We ran optB88-vdW//rev-vdW-DF2 on the RuF dissociation step (RuF(a) → Ru(a) + F(a)) on Ru(0001) with an existing iodine adlayer of 5.9 atoms/nm² (periodic surface cell of 1.02 square nanometres) (remark: this method puts whole depositions too far uphill) and found that its reaction energy (each species adsorbed separately) is -0.02 eV.